crystal	symmetry	method	volume [Å³ per atom]
pyrite-type GeN2	Pa-3	PBEsol	8.6
Y4AgZn	P4/mmm, tetragonal	PBEsol	25.5
Y2SiSe	R-3m, rhombohedral	r2SCAN+D3(BJ)	24.5
Ti2Ir3Sn2	R3m, rhombohedral	PBEsol	17.1
La2Cu2Ga	Immm, orthorhombic	PBEsol	21.1
InAu2SbBi2	Cm, monoclinic	MACE-MPA-0 (machine-learned potential)	27.8
ordered Mg0.5Zn0.25Cd0.25S	Cm, monoclinic	PBEsol	22.2
Ru4Co3NiAl8	I4/mmm, tetragonal	r2SCAN	12.4
CoAuIn3	P3m1, trigonal	r2SCAN	19.5
Zr3RuZn2	P4/mmm, tetragonal	r2SCAN	18.0
Ca3N2	P-3m1	r2SCAN+rVV10	16.9
Zr3Pt2PdAlIn2	Amm2, orthorhombic	MS-B86bl	18.8
ZrF	P42/mmc	SevenNet-0 (machine-learned potential)	17.6
MgMo2Rh3	P4/mmm, tetragonal	PBEsol	14.4
ScAgP2Se6	P-31c, trigonal	rVV10	24.9
Sc3Mn2CuPb3	Amm2, orthorhombic	PET-OMat-S (machine-learned potential)	21.0